formula & symmetry & case & functional & remark & result \\
\hline
tetragonal BaGeN & P4/nmm, #129 & - & r²SCAN & - & net magnetic moment 0.0 μB per atom \\
Cu3VSe2S2 & Cmm2 & - & QSGW with the vertex & - & band gap by QSGW with the vertex 1.49 eV; least direct gap by QSGW with the vertex 1.99 eV \\
Hf8Zr8CN15 & R3m & no spin & r²SCAN & - & density 10.38 g/cm³; cohesive energy 7.37 eV/atom; states at Fermi level 0.277 per eV per atom \\
orthorhombic intermetallic Ti4Al & Imma, #74 & (012) slab & GGA-PBEsol & - & surface energy 2.1 J/m² \\
orthorhombic intermetallic Nb5Cu & Cmmm, #65 & (113) slab & r²SCAN & - & surface energy 2.1 J/m² \\
hexagonal Zr2Fe3Si (zirconium iron silicide) & P63/mmc, #194 & - & r²SCAN & - & shear modulus 100 GPa; Young's modulus 245 GPa \\
hexagonal intermetallic Mg7In4 & P-6m2, #187 & (10-10) slab & BEEF-vdW, on RPBE's structures & - & adsorption energy of Cl by BEEF-vdW -2.15 eV \\
Sc4As3S & R-3m & - & r²SCAN+rVV10 & - & mean surface energy of the equilibrium shape 0.86 J/m²; share of the equilibrium shape on its main form of face 99 %; flatness of the equilibrium shape 1.003; elongation of the equilibrium shape 1; sphericity of the equilibrium shape 0.81; formation energy of a 5 nm particle -1.608 eV per atom \\
trigonal SrMg2Sb2 (strontium magnesium antimonide) & P-3m1, #164 & - & derived from HSE06, and from the study of doping limits (r²SCAN+rVV10, against HSE06's band edges) & - & span between the two doping limits 2.13 eV \\
orthorhombic intermetallic Sc2ZrCo & Cmcm, #63 & - & r²SCAN & - & bulk modulus 79 GPa \\
orthorhombic Au2O(SeO3)2 & Pba2, #32 & - & r²SCAN+rVV10 & - & density 7.03 g/cm³; energy above competing phases 5 meV/atom; cohesive energy 3.50 eV/atom \\
hexagonal CaRh2Si (calcium rhodium silicide) & P63/mmc, #194 & - & r²SCAN & - & mean energy of a set of vacancies 1.53 eV \\
Ba2Ca2P3 & C2/m & - & HSE & - & computed band gap 1.3 eV \\
monoclinic Ca2MoO5 (calcium molybdenum oxide) & C2, #5 & - & HSE & - & formation energy -2.6 eV per atom \\
hexagonal La2O3 & - & Co_i defect & r²SCAN, against HSE06's band edges & - & defect's donor level, below the conduction-band bottom 1.00 eV; defect's acceptor level, above the valence-band top 4.29 eV; defect's deepest level, from the nearer band edge 2.21 eV \\
monoclinic Sb3AsTe6 & P21/m, #11 & H_i defect & the study of a defect (r²SCAN+rVV10, against HSE06's band edges) & - & defect's formation energy in mid-gap, under the growth that favours it 1.17 eV \\
ScZr2Sb & P42/mmc & - & r²SCAN+rVV10 & the magnetic order is undecided & net magnetic moment 0.0 μB per atom \\
rhombohedral Dy5S4 (dysprosium sulfide) & R-3m, #166 & - & r²SCAN & - & formation energy -2.0 eV per atom \\
perovskite CaNbO3 & - & - & r²SCAN & - & bulk modulus 179 GPa \\
rhombohedral ordered MgTe0.25Se0.75 & R3m, #160 & - & the study of doping limits (r²SCAN+rVV10, against HSE06's band edges) & - & n-type doping limit below the conduction-band bottom -0.62 eV; p-type doping limit above the valence-band top -0.07 eV \\
orthorhombic Cu2SiTe2Se & Cmc21, #36 & O_i defect & the study of a defect (r²SCAN, against HSE06's band edges) & - & defect's formation energy in mid-gap, under the growth that favours it 1.99 eV; interstitial's formation energy in mid-gap, from its element -2.39 eV \\
orthorhombic Sr3InAs3 (strontium indium arsenide) & Cmce, #64 & elements: metals & r²SCAN & another defect is cheaper & energy of the cheapest swap of two unlike atoms 2.25 eV \\
orthorhombic Tl2SnO3 (thallium tin oxide) & Pnma, #62 & (101) slab & DD-RSH-CAM, as a correction to r²SCAN & - & electron affinity by DD-RSH-CAM 2.73 eV; ionisation energy by DD-RSH-CAM at the most stable face 4.81 eV \\
tetragonal intermetallic SrAg9Ga2 & I41/amd, #141 & (321) slab & r²SCAN & - & surface energy 0.9 J/m² \\
monoclinic Fe(SeO3)F & P21/c, #14 & - & r²SCAN+U & - & formation energy -1.5 eV per atom \\
monoclinic Na2ZnRhO4 (sodium zinc rhodium oxide) & P2/c, #13 & - & a calculation of effective masses (r²SCAN on HSE06's structure, without spin-orbit coupling) & - & density-of-states mass of the electrons 15.97 mₑ; density-of-states mass of the holes 9.54 mₑ; mean hole mass 6.35 mₑ; electrons' least distance to the next band, among the states near their edge 0.00 eV; electron mass in the lightest direction 3.45 mₑ; distance from the electrons' edge to the other spin's 0.00 eV \\
hexagonal intermetallic TmMn6Ga2Sn4 & P6/mmm, #191 & - & r²SCAN & 4f moments left out & net magnetic moment 0.0 μB per atom \\
rhombohedral NaBiTe2 (sodium bismuth telluride) & R-3m, #166 & - & an optimally tuned hybrid (PBE-based) & - & tuned share of exact exchange at short range 23.4 %; spread of the Wannier function that it's tuned on 4.47 Å² \\
orthorhombic Ti7NbO16 (titanium niobium oxide) & Immm, #71 & - & r²SCANh & - & largest atomic moment 0.05 μB; magnetisation 0.02 T \\
orthorhombic ordered TiGe0.5Si1.5 & C2221, #20 & isolated As solute atom & r²SCAN & - & heat of solution of As -0.34 eV; heat of solution of As at saturation 0.23 eV; change of volume by one atom of As -0.4 Å³; excess of the heat at saturation over that from the element 0.58 eV \\
orthorhombic AgZn2BO4 & Pmn21, #31 & (010) slab & r²SCAN+rVV10 & - & ionization potential 5.6 eV \\
hexagonal intermetallic LaHgGa & P63mc, #186 & (10-12) slab & r²SCAN & - & surface energy 0.9 J/m² \\